First-principles data

When a P-for-Te substitution in Zr3Te (P4/mmm, tetragonal) (1 in every 8 substituted) is calculated with PBEsol, the substitution energy is -0.43 eV.

We ran MS1 on a (110) slab of K2PdF4 (C2/m, monoclinic) (thickness t = 10.0 Å) and found that its electron affinity is 1.92 eV.